DFT-r2SCAN gives F segregated at the Σ9 (221)[1$\bar{1}$0] symmetric tilt grain boundary in fcc Rh (substituting on the most open Rh site, one solute atom per 0.87 nm²) (remark: this method missed its lab check) a segregation energy from a substitutional site in bulk Rh (negative if bound) of -1.23 eV.